Calculated properties

Task: estimate the DFT (r2SCAN) result for SrLaAuO3 (space group Cmcm) (remark: elastically unstable).
Answer: 11 component of the elastic stiffness tensor in Voigt notation 118 GPa, 12 component of the elastic stiffness tensor in Voigt notation 33.4 GPa, 13 component of the elastic stiffness tensor in Voigt notation 44.0 GPa, 22 component of the elastic stiffness tensor in Voigt notation 64.2 GPa, 23 component of the elastic stiffness tensor in Voigt notation 36.4 GPa and 33 component of the elastic stiffness tensor in Voigt notation 213 GPa

Task: estimate the DFT (r2SCAN) result for tetragonal Ga₅InAg (space group P4/mmm).
Answer: 11 component of the elastic stiffness tensor in Voigt notation 71.2 GPa, 12 component of the elastic stiffness tensor in Voigt notation 50.0 GPa, 13 component of the elastic stiffness tensor in Voigt notation 42.4 GPa, 33 component of the elastic stiffness tensor in Voigt notation 79.5 GPa, 44 component of the elastic stiffness tensor in Voigt notation 3.4 GPa and 66 component of the elastic stiffness tensor in Voigt notation 3.9 GPa